Calculated properties

1. SO3 (P-421c, No. 114), at 3 GPa: LC-ωPBE calculated Eg (direct) 13.59 eV